First-principles data

r²SCAN+D3(BJ) run on MoSSe (P-3m1, no. 164), As_{S} (site 2 of 2), substituted fraction x = 1/12 finished: lattice constant a = 3.246 Å, lattice constant c = 25.13 Å, mean distance from the doped site to its 3 nearest neighbours = 2.539 Å, change in volume per atom = -0.158 %
PBE+D3 run on As2CaZn2 (11-20) (P-3m1, no. 164), film thickness 8.4 Å (remark: doubtful: it includes the strain energy of another functional's geometry) finished: surface energy = 0.87 J/m2
r²SCAN run on NbFeSb (F-43m), (110) surface, 6.2 Å film finished: surface energy = 2.13 J/m2
rSCAN run on CdIn2S4 (I-4) (remark: doubtful: it includes the strain energy of another functional's geometry) finished: energy of formation = -0.77 eV/atom
LDA run on NiAs-type CrSb (10-10), film thickness 6.7 Å finished: work function = 4.90 eV
PBEsol run on GeTe4Zr (110) (Cmc2_1, no. 36), film thickness 7.7 Å finished: surface energy = 0.63 J/m2
vdW-DF-C09 run on HfO8TiZr2 (Pm, no. 6), Bi_{Ti}, substituted fraction x = 1/4 finished: calculated widest gap near the Fermi level = 1.960 eV, calculated gap between filled and empty levels = 0.000 eV
PBEsol run on Al3As3InN (Cm, no. 8), V_{As}^{0} (site 1 of 2), 32 atoms/cell (remark: doubtful) finished: net spin moment of the cell = 0.334 μB, largest spin moment on one atom = 0.021 μB
r²SCAN+D3(BJ) run on In6SbAs2P3 (P31m), (10-10) surface, 13.0 Å film finished: electron affinity = 3.94 eV
rev-vdW-DF2 run on GePb (F-43m, no. 216), Sb_{Ge}, substituted fraction x = 1/16 finished: density of states within about 0.4 eV of the Fermi level = 0.201 states/eV per atom
LDA run on B2 FeRh (Pm-3m), (110) surface, 10.5 Å film (remark: doubtful: it includes the strain energy of another functional's geometry) finished: surface energy = 2.45 J/m2
PBEsol run on ordered Sn0.5Ge0.5, (100)-oriented slab, thickness ≈ 11 Å, Pb substituted for the outermost Sn finished: calculated band gap = 0.00 eV
PBE+D3(BJ) run on BiSbSeTe2 (R3m, no. 160), two-dimensional (2D) nanosheet, 2 monolayers finished: calculated band gap = 0.45 eV
PBE+D3(BJ) run on Bi2MnSe2Te2 (R-3m, no. 166) finished: net moment = 0.71 μB/atom
PBE+D3(BJ) run on Mo2SSe2Te (P3m1, no. 156), ε_biaxial = +1.6%, strain plane (0001) finished: lattice constant a = 3.349 Å, lattice constant c = 12.74 Å
PET-OMat-S (machine-learned potential) run on AsCuSiZr (P4/nmm, no. 129), P_{As}, substituted fraction x = 1/8 finished: substitution energy = -0.44 eV
r²SCAN run on Sn2Ge2TeSe7, sheet finished: mean distance to the nearest neighbour = 2.622 Å, height between the outermost atoms = 3.349 Å, lattice constant a = 7.522 Å, lattice constant b = 13.04 Å, mean distance from Se to its 3 nearest neighbours = 2.650 Å, mean distance from Te to its 3 nearest neighbours = 2.835 Å
r²SCAN run on C2K2Pt (11-20) (P-3m1, no. 164), film thickness 5.2 Å finished: electron affinity = 0.37 eV
r²SCAN run on Zr2V2S3Se5, sheet finished: net moment = 0.18 μB/atom
LDA run on L12 Al3Sc (111), film thickness 11.8 Å (remark: doubtful: it includes the strain energy of another functional's geometry) finished: surface energy = 1.46 J/m2
PBE+D3(BJ) run on B1 FRb (001), film thickness 23.0 Å finished: calculated smallest direct gap = 4.890 eV; vs expt.: bulk FRb (NaCl structure, Fm-3m): band gap = 10.35 eV
SevenNet-0 (machine-learned potential) run on LiNaS (F-43m, no. 216) finished: highest zone-centre vibration of the computed cell = 307.7 cm⁻¹
r²SCAN run on O4TaW (010) (Cmmm, no. 65), film thickness 10.6 Å finished: mean distance to the nearest neighbour = 1.970 Å, distance between the film's outermost nuclei = 9.992 Å, shortest distance between two atoms = 1.872 Å
MACE-MPA-0 (machine-learned potential) run on Ge2O6Sn (001) (C2/c, no. 15), film thickness 10.6 Å finished: surface energy = 1.23 J/m2
PBEsol run on GeO2, (100)-oriented slab, thickness ≈ 11 Å, Se substituted for the outermost O finished: mean distance to the nearest neighbour = 1.971 Å, height between the outermost atoms = 12.54 Å, distance from a replaced site to the nearest atom of the rest of the film = 2.489 Å
PBEsol run on 312 MAX phase C2GeTi3, Zr_{Ti} (3-fold site), with 5.56% zirconium finished: density of states within about 0.4 eV of the Fermi level = 0.301 states/eV per atom
PBE0@PBE run on AgO3Ta (11-20) (R-3c, no. 167), film thickness 5.5 Å finished: ionization energy = 7.13 eV
PBE run on Ir2SbAsS2 (P21), (001) surface, 11.8 Å film finished: calculated smallest direct gap = 0.540 eV
PBE run on C2Mg2O3S3 (C2, no. 5), N_{O} (3-fold site), substituted fraction x = 1/9 finished: net spin moment of the cell = 1 μB, largest spin moment on one atom = 0.231 μB
LDA run on Ge9Si5 (Cm, no. 8), In_{Si} (site 2 of 5), substituted fraction x = 1/15 (remark: doubtful: it includes the strain energy of another functional's geometry) finished: substitution energy = 0.61 eV
PBE+D3(BJ) run on STeW (C2/m, no. 12), two-dimensional (2D) nanosheet, 2 monolayers finished: mean electron mass = 0.55 m_e
revPBE run on rock-salt SbSn (Fm-3m, no. 225), In_{Sb}, substituted fraction x = 1/16 (remark: doubtful: it includes the strain energy of another functional's geometry) finished: substitution energy = 0.22 eV